First-principles data

| crystal | symmetry | functional | total magnetic moment per atom [Bohr magnetons per atom] |
|---|---|---|---|
| BaMgPt | Pnma | PBE | 0.00 |
| Ba2YbSbO6 | Fm-3m | r2SCAN | 0.00 |